formula  functional  remark  result
Fm-3m InTe(100) on Pm-3m SrTiO3(100)  r2SCAN+rVV10 with HSE06 band edges  this method failed a lab check: a barrier's change between two metals on one substrate  electron barrier 1.38 eV; hole barrier 1.95 eV
rutile-type TiO₂ (110) covered by Ir (001)  r2SCAN+rVV10  -  spacing 1.76 Å